| compound | symmetry | case | functional | remark | result |
|---|---|---|---|---|---|
| aqueous conversion of [Fe(C4H5O4)(OH)(H2O)4]⁺ (octahedral, sextet, ligand bound by 1 carboxyl O, protonated at carboxyl O) to [Fe(C4H4O4)(H2O)4]⁺ (octahedral, sextet, ligand bound by 2 carboxyl O) | - | balanced by liquid water; ligand, in any protonation state: succinate | LC-ωPBE-D3(BJ)/SMD//B3LYP-D4 with no outer waters | not checked against measurements | ΔG⦵ at 25 °C 12.3 kJ mol⁻¹ |
| gaseous SiH2Me2 | - | name: dimethylsilane | ωB97M-V without VV10//ωB97X-D3(BJ) | - | net dipole moment 0.77 D |
| GaMe3 adsorbed on hydroxylated monoclinic ZrO2(-111), with 4.5 bridging OH per nm² | - | coverage 0.75 per nm², intact | HSE06-D3//r2SCAN+rVV10 | not checked against measurements; a bond of the surface opens | adsorption energy E$_{ads}$ (negative = exothermic) -1.50 eV |
| monoclinic HfO$_{2}$ | - | O-site F complexed with O-site S (FO–SO), charge +1, on the O site with 3 Hf at 2.04 to 2.14 Å, atom: Hf with 5 O at 2.07 to 2.16 Å, 1 F at 2.32 Å and 1 S at 2.38 Å, 2.3 Å from the defect | DFT-r2SCAN | - | net Bader charge on Hf in the ground state 2.54 e; shift in the QTAIM atomic charge of Hf from its value in the defect-free crystal -0.11 e |
| Si | No. 227 | W on an interstitial site at the Frank sessile partial dislocation of interstitial type, Burgers vector 1/3⟨111⟩, line along ⟨110⟩, fault plane (111), core structure: 5/7 ring, with every atom fourfold, one defect per 15.4 Å of line | DFT-r2SCAN | not checked against measurements | (+1/0) transition level above the bulk valence band maximum for the defect in bulk material 0.12 eV |
| H loss from N(CH$_{3}$)$_{2}$* to give CH$_{3}$NCH$_{2}$* and H* on the Si-terminated (10$\bar{1}$1) facet of hexagonal-phase MoSi$_{2}$ | - | - | RPBE//rev-vdW-DF2 | - | E$_{TS}$ − E$_{IS}$, with the adsorbed reactant as initial state 1.12 eV |
| tantalum adatom on the mixed silicon–tantalum termination of CuAl$_{2}$-type Ta$_{2}$Si(110) | - | ideal cut, lowest-energy termination | DFT-r2SCAN | not checked against measurements; its lowest form is Ta on Si's site plus Si adatom; this ideal face wouldn't be stable in equilibrium | effective formation energy at 300 °C relative to the stoichiometric bulk crystal 1.48 eV |
| H2S adsorbed on bare anatase TiO2(101) | - | coverage 0.86 per nm², intact | RPA@PBEsol//r2SCAN+rVV10 | - | adsorption energy E$_{ads}$ (negative = exothermic) -0.62 eV |
| onefold-coordinated O atom bonded to a single Al near the interface of amorphous Al$_{2}$O$_{3}$ on monolayer WSe$_{2}$ | - | 1.2 Å into the amorphous Al2O3 from interface 2 | HSE06+D3(BJ) | one site in one model; this method missed its lab check | isotropic part of the 17O hyperfine tensor at the atom with the largest spin, charge state 0 -47.1 MHz |
| interstitial H in a stack of orthorhombic Hf0.5Zr0.5O2 between W(001) electrodes with 6.0 more O per nm² | - | 3.1 Å inside the electrode from interface 2, 7.5×10¹³ per cm² | DFT-r2SCAN | one site in one model; only its sign was checked against measurements | electron barrier shift (positive for an increase in effective work function) 0.00 eV |
| a single Rh adatom on bare InAs(110) | - | - | transition-state theory on r2SCAN+rVV10 | this method missed its lab check on barriers; the adatom is metastable, as it's lower once it enters or rearranges the surface; it lies within the top layers, so is no ordinary adatom | single-path hopping rate in the most favourable direction at 25 °C 260 s⁻¹; single-path hopping rate in the most favourable direction at 100 °C 25000 s⁻¹; single-path hopping rate in the most favourable direction at 250 °C 4.6e+06 s⁻¹; single-path hopping rate in the most favourable direction at 400 °C 8.1e+07 s⁻¹ |
| interstitial H in amorphous In-Ga-Zn oxide (In:Ga:Zn = 1:3:6) | - | mean over samples | DFT-HSE06 | a learned potential made the glass; not checked against measurements; the RPA puts such levels lower in energy | E$_{CBM}$ − ε(+1/-1) for the lowest-energy site at each q (hydride only at q = -1) -0.51 eV |
| an isolated pair of neutral N and Br atoms | - | lowest electronic state found, relative to the separate atoms | scalar-relativistic LDA | not checked against measurements | interaction energy at a separation of 0.4 Å 985.4 eV; interaction energy at a separation of 0.45 Å 708.3 eV; interaction energy at a separation of 0.5 Å 521.1 eV; interaction energy at a separation of 0.6 Å 301.4 eV; interaction energy at a separation of 0.7 Å 183.3 eV; interaction energy at a separation of 0.8 Å 110.5 eV |
| bare RuAl(110) | - | surface Al atom (bonded to 6 Ru, and to 2 O of the adsorbate; 0.2 Å above the adsorbate-free surface's top heavy atom) beside reacted O2 (split into 2 × O (on Al and Ru)), coverage 1.00 per nm² | r2SCAN on r2SCAN+rVV10 geometries | other products may be lower | net Bader charge of the aluminum atom in the ground state 2.20 e; Bader charge on core-ionised Al, counting the hole's positive charge 1.54 e |
| gas-phase reaction Al(CH3CH2CH2CH2)(CH3)2 → AlH(CH3)2 + CH3CH2CHCH2 | - | - | ωB97M-V//PBE0-D3(BJ) | this method missed its lab check on main-group barriers | single-step activation enthalpy at 298 K 120.1 kJ mol⁻¹ |
| Ge (Fd-3m) with Al on 1.85% of the Ge sites (8.1×10²⁰ cm⁻³) | - | periodic array of neutral dopants, at the undoped r2SCAN lattice | DFT-r2SCAN | not checked against measurements | calculated lattice-strain contribution to the doping-induced band gap change -0.006 eV |
| PF$_{3}$ elimination from gaseous IrCl(PF$_{3}$)⁺ yielding IrCl⁺ | - | - | ωB97M-V//ωB97X-D3(BJ) | not checked against measurements | dissociation energy D_0 2.43 eV |
| bare (111) face of copper | - | reaction AlMe2(OiPr) → AlMe(OiPr)* + Me* (AlMe2(OiPr) = isopropoxodimethylaluminium) at a full inhibitor layer of acetic acid (bound by AcOH → C2H3O2* + ½ H2; 6.7 per nm²), less one molecule per cell,, 1.48 nm² cell, gas at 10 Pa | transition-state theory on optB88-vdW//r2SCAN+rVV10 | not checked against measurements; an unconfirmed saddle; the inhibitors move aside, over an unknown barrier; with estimated vibrations | log k (base 10, k in s⁻¹) for the surface reaction from the adsorbed state at 250 °C 2.0 |
| polycrystalline fcc Ir interconnect line with a 1 nm nonconducting liner | - | trench twice as deep as wide, 295 K, diffuse walls, grains as long as the conductor is wide | LAK + a Boltzmann-Landauer line model | not checked against measurements; some of the line model's inputs missed their lab checks; the functionals differ widely on the bulk resistivity | resistance per unit length for a 8 nm wide trench 2360 Ω/μm; resistance per unit length for a 10 nm wide trench 1150 Ω/μm; resistance per unit length for a 15 nm wide trench 350 Ω/μm; resistance per unit length for a 20 nm wide trench 160 Ω/μm; resistance per unit length for a 50 nm wide trench 17.1 Ω/μm; resistance per unit length for a 12 nm wide trench 664 Ω/μm |
| initially bare α-quartz SiO2(0001), closed by siloxane bridges, after replacing 2.8 O per nm² by 2 F each | - | reaction O(surface) + F2(g) → 2 F(surface) + 1/2 O2(g), 1.44 nm² cell | r2SCAN+rVV10 | not checked against measurements; a rebuilt layer, which a real surface needn't reach | mean ΔE$_{rxn}$ from zero up to this coverage -4.49 eV |
| Nb$_{2}$SnC MAX phase | - | r2SCAN structure | r2SCAN with spin–orbit coupling + Boltzmann transport with a constant mean free path | not checked against measurements | [ρ(B) − ρ(0)]/ρ(0) (orbital, B ⊥ J, mean of three axes, Bλ = 100 T nm) 1.5 %; [ρ(B) − ρ(0)]/ρ(0) (orbital, B ⊥ J, mean of three axes, Bλ = 1000 T nm) 40 %; longitudinal orbital MR (three-axis average, field × mean free path = 100 T nm) 0.22 %; longitudinal orbital MR (three-axis average, field × mean free path = 1000 T nm) 5.8 % |
| 2H-AlN | - | Al-site Mn (MnAl), charge -1, 5 unpaired electrons, no free-carrier scattering, 1e20 defects/cm³, averaged over directions | PBEsol (partly with r2SCAN force constants) + T-matrix and Boltzmann transport | the same calculation in r2SCAN missed its lab check on dopants that give free carriers; the defect's scattering is probably a little low; leaves out scattering by the defect's spin or reorientation | lattice thermal conductivity κ$_{L}$ at 300 K including only the force-constant perturbation of the defect 202 W/mK |
| gaseous C3F8 | - | name: octafluoropropane | ωB97M-V//ωB97X-D3(BJ) | - | F 2p character of the vertically ionized orbital 66 %; C 2p character of the vertically ionized orbital 26 %; C 2s character of the vertically ionized orbital 4 %; rms radius of the hole orbital for vertical ionization 1.8 Å |
| POCl + O channel of gas-phase PO$_{2}$Cl dissociation | - | - | B2GP-PLYP-D3(BJ)//ωB97X-D3(BJ) | not checked against measurements | 0 K bond dissociation energy 4.81 eV |
| loss of the CH$_{3}$C(O)CHC(CH$_{2}$)O ligand from Ni(CH$_{3}$C(O)CHC(CH$_{2}$)O)* to the Ni(111) surface, leaving Ni* | - | - | r2SCAN+rVV10//rev-vdW-DF2 | the same calculation in rev-vdW-DF2 missed its lab check | E$_{TS}$ − E$_{IS}$, with the adsorbed reactant as initial state 0.94 eV |
| Al(CH3CH(CH2)CH3)I2 adsorbed on Al/Sc-terminated Al3Sc(111) | - | - | detailed balance with unit sticking on r2SCAN+rVV10//rev-vdW-DF2 | the same calculation in rev-vdW-DF2 missed its lab check on binding energies; some starts fell apart, so it may be short-lived | log₁₀ of the desorption rate coefficient in s⁻¹ at 200 °C -7.7; log₁₀ of the desorption rate coefficient in s⁻¹ at 300 °C -3.2; log₁₀ of the desorption rate coefficient in s⁻¹ at 400 °C -0.1 |
| SiHI$_{2}$* → SiI$_{2}$* + H* on Ni/Si-terminated NiSi(111) | - | - | harmonic transition-state theory on RPBE//rev-vdW-DF2 | the surface itself rearranges; a bond is so stretched that an adsorbate may be little more than its pieces; no saddle, as the path falls straight to the products | log10 k$_{b}$ (s⁻¹ per site, unit coverages) at 300 °C 5.0 |
| an O vacancy near the interface of HfO2/SiO2 on Si(001) | - | 1.1 Å into the amorphous SiO2 from interface 1, the upper (001) face of Si against SiO2, total charge 0, reaction: Si-Si + HF → Si-F + H-Si | DFT-r2SCAN | one path at one site in one model; may include a change elsewhere in the stack; not checked against measurements | formation energy of the initial state from the neutral site and gas-phase HF -0.32 eV; apparent activation energy relative to the separated neutral site and gas-phase HF 0.57 eV; relative energy of the final state (zero: separated neutral site and HF gas molecule) -2.85 eV |
| a-InGaZnO$_{4}$ at a low density of 5.53 g/cm³ | - | In atom (bonded to 6 O; 3.85 Å from the defect) at an O vacancy holding one H (charge -1; as H on metal; the missing O was bonded to 1 In and 2 Ga; nearest metals Ga at 1.6 Å, In at 2.3 Å, Ga at 2.6 Å, Zn at 3.5 Å and Ga at 3.5 Å) | DFT-r2SCAN | such values missed their lab check, which had only other elements; a learned potential made the glass; metals trap two of the electrons, and in HSE06 such forms are almost never as stable as charge +1; includes a lasting rearrangement of the glass | QCC C_Q for In-115 -84 MHz; η (EFG) 0.39 |
| amorphous In-Ga-Zn oxide (In:Ga:Zn = 1:1:2) | - | O atom (bonded to 2 In and 2 Zn at 2.03 to 2.32 Å), defect-free, quenched sample 4 | DFT-r2SCAN | such values missed their lab check; a learned potential made the glass; the sign means little, as η is near 1 | ¹⁷O QCC (C_Q) 2.13 MHz; η (EFG) 0.98 |
| a 3-atom Ag cluster on bare InP(110) | - | unreacted with the surface | DFT-PBEsol | the same calculation in r2SCAN+rVV10 missed its lab check | energy of the heaped or upright form less the flat-lying form 1.49 eV |
| CH$_{3}$NCHCH* → CH$_{3}$NCHC* + H* on Co/Si-terminated CoSi(100) | - | - | harmonic transition-state theory on rev-vdW-DF2 | this method missed its lab check on barriers; the barrier may be too low, as DFT didn't follow the whole path | log10 of the rate constant of the forward reaction in s⁻¹ at 200 °C 8.2; log10 of the rate constant of the forward reaction in s⁻¹ at 300 °C 9.1; log10 of the rate constant of the forward reaction in s⁻¹ at 400 °C 9.7; log10 k$_{b}$ (s⁻¹ per site, unit coverages) at 300 °C 7.5 |